Calculated properties

* NbVO4 [I4_1md], Nb 3d core electrons, reference: niobium, in space group 229: r2SCAN binding energy from the valence band top 205.75 eV, binding energy shift 3.45 eV, screening part of the shift 0.46 eV